{"formula": "Ga3Al2As3Sb2", "sg": "No. 5", "case": "germanium atom occupying an arsenic lattice site (next to 4 Al), 1 in 9", "xc": "r²SCAN+D3(BJ)-ATM+SOC", "remark": "doubtful: it includes the strain energy of another functional's geometry", "energy of substitution [eV]": 1.69}
{"formula": "WReS4", "sg": "Pmmn", "case": "sheet, 3 layers", "xc": "HSE06", "theoretical band gap [eV]": 0.00}
{"formula": "Rh2NiSn", "sg": "Fm-3m", "case": "(110) surface, 6.5 Å film", "xc": "PBEsol", "near-Fermi-level density of states (DOS, window half-width ≈ 0.2 eV) [states/eV per atom]": 1.097, "spin polarization around the Fermi energy [%]": -49.09, "largest on-site spin moment [Bohr magnetons]": 0.789}
{"formula": "Hf3Ni7", "sg": "P-1", "case": "Ti substituting for Hf (12-fold site), 16.7% Ti", "xc": "HSE06", "near-Fermi-level density of states (DOS, window half-width ≈ 0.4 eV) [states/eV per atom]": 0.427}
{"formula": "calcium lanthanum telluride (CaLa2Te3)", "sg": "No. 164", "xc": "LDA", "near-Fermi-level density of states (DOS, window half-width ≈ 0.2 eV) [states/eV per atom]": 0.403}
{"formula": "hafnium tin germanide (Hf4SnGe)", "sg": "No. 124", "case": "neutral hydrogen in an interstitial position, 24-atom cell", "xc": "r²SCAN", "maximum host-atom displacement Δr_max [angstrom]": 0.051}
{"formula": "potassium lead oxide (K2Pb2O3)", "sg": "No. 199", "case": "fluorine atom occupying an oxygen lattice site, 1 in 12", "xc": "r²SCAN", "energy of substitution [eV]": -0.68}
{"formula": "Sc5Sb4Se", "sg": "Immm", "case": "neutral Se-on-Sb antisite (site 2 of 2), 30-atom cell", "xc": "PBEsol", "near-Fermi-level density of states (DOS, window half-width ≈ 0.4 eV) [states/eV per atom]": 0.345}